Calculated properties

anatase TiO$_2$:Mg,Ta (1 Mg and 2 Ta at Ti sites, 8-formula-unit cell), T = 0 K, single domain, strain fixed at the zero-stress geometry, most favorable configuration found, SG Cm, ideal anatase cell axes, a ≤ b by DFT-LDA (remark: the same calculation in r2SCAN+rVV10 missed its lab check) -> orientationally averaged static dielectric constant 45.3, ε$_a$(0) 57.3, static κ along the b axis 58.7, c-axis static dielectric constant 20.0
polar orthorhombic HfO$_2$ with Zr substituting for 50% of the cations, stress-free, Hf$_{16}$Zr$_{16}$O$_{64}$ SQS supercell, one configuration by DFT-LDA -> tr(ε^S)/3 (static, relative) 22.7, ε$_a$ at fixed strain (static, long axis) 20.1, constant-strain static dielectric constant, b-axis component 25.1, ε$_{33}$^S (static, polar axis c) 23.0
P21/c HfO$_2$ with N substituting on 3.12% of anion sites, charge-balanced by O vacancies at 1.56% site concentration, clamping: polar-phase (111) plane at 0% biaxial strain, orientation: lowest in energy for this phase, cell: Hf$_{32}$O$_{61}$N$_2$ by DFT-LDA (remark: not checked against measurements; the monoclinic phase is strongly distorted) -> tr(ε^S)/3 (static, relative) 22.5, clamped out-of-plane static permittivity, long axis ≈55° and twofold axis ≈55° from the film normal, normal within its acute angle 20.9, average ion-clamped dielectric constant ε$_∞$ 5.06, lowest principal clamped static permittivity ε^S 15.8, intermediate principal static κ at fixed strain 22.2, highest principal component of the static clamped-strain permittivity 29.6
perovskite SrTiO3 with 1 La for Sr and 1 Al for Ti in 4 formula units, lowest arrangement found, (001) film clamped to the lattice of SrRuO3, space group P1, pseudocubic axes a ≤ b, single domain at 0 K and fixed strain by DFT (PBEsol) (remark: the same calculation in r2SCAN+rVV10 missed its lab check; a very soft mode makes the permittivity uncertain normal to the film; for one orientation of the dopants; the cell is polar, so this may be a frozen ferroelectric's response; omits the quantum motion that keeps real SrTiO3 non-polar) -> orientationally averaged static dielectric constant 280, static relative permittivity along the film normal 63.5, ε$_a$(0) 163, static κ along the b axis 610, c-axis static dielectric constant 63.4
tetragonal (P42/nmc) ZrO2 with Lu on 18.8% of the cation sites and compensating vacancies on 4.69% of the O sites, stress-free, one quasi-random Zr26Lu6O61 cell by DFT (r2SCAN) (remark: the same calculation in r2SCAN+rVV10 missed its lab check; the tetragonal cell is distorted, and is tetragonal only on average; nearer to cubic than to tetragonal) -> tr(ε^S)/3 (static, relative) 32.8, lowest principal clamped static permittivity ε^S 27.4, intermediate principal static κ at fixed strain 32.6, highest principal component of the static clamped-strain permittivity 38.5
Cr-doped tetragonal (P42/nmc) ZrO$_2$ with Cr on 12.5% of cation sites and compensating vacancies on 3.12% of O sites, stress-free, Zr$_{28}$Cr$_4$O$_{62}$ SQS supercell, one configuration by r2SCAN+rVV10 (remark: this method missed its lab check; the tetragonal cell is distorted, and is tetragonal only on average) -> tr(ε^S)/3 (static, relative) 26.6, lowest principal clamped static permittivity ε^S 22.7, intermediate principal static κ at fixed strain 26.6, highest principal component of the static clamped-strain permittivity 30.6
Be-doped rock-salt MgO (4 Be replacing Mg in 16 formula units), one quasi-random cell, (001) film at -2% biaxial strain, space group P1, pseudocubic axes a ≤ b, single domain at 0 K and fixed strain by DFT-LDA (remark: the same calculation in r2SCAN+rVV10 missed its lab check; r2SCAN+rVV10 misses the rise in permittivity seen in real (Be,Mg)O films) -> orientationally averaged static dielectric constant 10.3, static relative permittivity along the film normal 11.8, ε$_a$(0) 8.88, static κ along the b axis 10.2, c-axis static dielectric constant 11.8
perovskite-phase SrHfO$_3$, (001)-oriented film under -2% biaxial strain, space group P21/m, pseudocubic axes with a ≤ b, single domain, 0 K, constant strain by DFT-LDA (remark: not checked against measurements) -> orientationally averaged static dielectric constant 26.5, static relative permittivity along the film normal 32.8, ε$_a$(0) 22.5, static κ along the b axis 24.3, c-axis static dielectric constant 32.8
polar Pca2₁ phase of Hf$_{0.5}$Zr$_{0.5}$O$_2$ with 3.12 cat.% Ca and compensating vacancies on 1.56% of O sites, (001) film, in-plane biaxial strain +2%, a single quasi-random Zr$_{16}$Hf$_{15}$CaO$_{63}$ configuration by DFT-LDA (remark: not checked against measurements) -> tr(ε^S)/3 (static, relative) 24.9, static dielectric constant normal to the film at fixed strain 25.4, average ion-clamped dielectric constant ε$_∞$ 5.26, ε$_a$ at fixed strain (static, long axis) 21.6, constant-strain static dielectric constant, b-axis component 27.7, ε$_{33}$^S (static, polar axis c) 25.4
ZrO$_2$:Y (Pca2₁, Y on 6.25% of cation sites, 1.56% of O sites vacant for charge balance), dopants filling adjacent (010) cation planes in turn, fully relaxed Zr$_{30}$Y$_2$O$_{63}$ supercell by hybrid DFT (HSE06) -> tr(ε^S)/3 (static, relative) 25.7, average ion-clamped dielectric constant ε$_∞$ 4.60, ε$_a$ at fixed strain (static, long axis) 21.1, constant-strain static dielectric constant, b-axis component 26.6, ε$_{33}$^S (static, polar axis c) 29.4
Al-doped tetragonal (P42/nmc) Hf$_{0.5}$Zr$_{0.5}$O$_2$ with Al on 6.25% of cation sites and compensating vacancies on 1.56% of O sites, in-plane lattice fixed to the polar phase's (001) plane at -3% biaxial strain, most stable orientation of this phase, one Hf$_{15}$Zr$_{15}$Al$_2$O$_{63}$ special quasirandom structure by DFT-LDA (remark: the same calculation in r2SCAN+rVV10 missed its lab check) -> tr(ε^S)/3 (static, relative) 36.2, zero-frequency relative permittivity along the film normal at constant strain, with the tetrad axis parallel to the normal 19.1, lowest principal clamped static permittivity ε^S 19.1, intermediate principal static κ at fixed strain 36.9, highest principal component of the static clamped-strain permittivity 52.6
anatase TiO$_2$:Al,Mo (2 Al and 1 Mo at Ti sites, 16-formula-unit cell), lowest in energy of the arrangements tried, relaxed to σ$_{ij}$ = 0, P$\bar{4}$m2 space group, ideal anatase frame with a ≤ b, one domain, fixed-strain response at 0 K by DFT-LDA (remark: the same calculation in r2SCAN+rVV10 missed its lab check) -> orientationally averaged static dielectric constant 35.6, ε$_a$(0) 40.8, static κ along the b axis 40.8, c-axis static dielectric constant 25.2
polar Pca2₁ phase of HfO$_2$ with 18.8 cat.% Lu and compensating vacancies on 4.69% of O sites, stress-free, Hf$_{26}$Lu$_6$O$_{61}$ SQS supercell, one configuration by DFT (PBEsol) (remark: the polar phase is strongly distorted; a more distorted form of the stress-free polar phase is lower) -> tr(ε^S)/3 (static, relative) 25.1, ε$_a$ at fixed strain (static, long axis) 21.2, constant-strain static dielectric constant, b-axis component 25.7, ε$_{33}$^S (static, polar axis c) 28.4
Ca-doped rock-salt MgO (8 Ca replacing Mg in 16 formula units), one SQS supercell relaxed to zero stress, P1 symmetry, a$_{pc}$ ≤ b$_{pc}$ ≤ c$_{pc}$, monodomain, fixed-strain response at T = 0 K by DFT-LDA (remark: the same calculation in r2SCAN+rVV10 missed its lab check; r2SCAN+rVV10 misses the rise in permittivity seen in real (Be,Mg)O films) -> orientationally averaged static dielectric constant 21.5, ε$_a$(0) 23.7, static κ along the b axis 19.9, c-axis static dielectric constant 20.8
Sc- and Mo-codoped o-ZrO$_2$ (Pca2₁), Sc at 6.25% and Mo at 3.12% of the cation sublattice, stress-free, Zr$_{29}$Sc$_2$MoO$_{64}$ SQS supercell, one configuration by DFT (r2SCAN) -> tr(ε^S)/3 (static, relative) 27.8, ε$_a$ at fixed strain (static, long axis) 22.1, constant-strain static dielectric constant, b-axis component 30.0, ε$_{33}$^S (static, polar axis c) 31.5
Pr-doped tetragonal (P42/nmc) HfO$_2$ with Pr on 12.5% of cation sites and compensating vacancies on 3.12% of O sites, stress-free, Hf$_{28}$Pr$_4$O$_{62}$ SQS supercell, one configuration by DFT (PBEsol) (remark: the same calculation in r2SCAN+rVV10 missed its lab check; the tetragonal cell is distorted, and is tetragonal only on average; the cell is held, and may deform if free) -> tr(ε^S)/3 (static, relative) 39.8, lowest principal clamped static permittivity ε^S 25.8, intermediate principal static κ at fixed strain 43.2, highest principal component of the static clamped-strain permittivity 50.5